CsCl-type ScZn; PBE; net magnetization: 0.0 μB per atom
cubic AsBr3Ca3 in Pm-3m, #221; r²SCAN+rVV10; net magnetization: 0.0 μB per atom
UCoSb2 in I4/mmm; r2SCAN; net magnetization: 0.0 μB per atom
Th2N2Te in I4/mmm; r2SCAN; net magnetization: 0.0 μB per atom
hexagonal Ba3NiSi in P-6m2, #187; r²SCAN+rVV10; net magnetization: 0.2 μB per atom
hexagonal GaHf2N in P63/mmc, #194; r2SCAN; net magnetization: 0.0 μB per atom
wurtzite CuI in P63mc; r2SCAN; net magnetization: 0.0 μB per atom
orthorhombic Ir2W in Immm, #71; r2SCAN; net magnetization: 0.0 μB per atom
rhombohedral Ag4Ba4H2Pd9 in R-3m, #166; r2SCAN; net magnetization: 0.0 μB per atom
tetragonal C2Cs2O6Zn in I-42d, #122; r2SCAN; net magnetization: 0.0 μB per atom
Er5Pt3 in P63/mcm; r2SCAN (remark: 4f moments left out); net magnetization: 0.0 μB per atom
hexagonal CsLaO2 in P63/mmc, #194; r²SCAN+rVV10; net magnetization: 0.0 μB per atom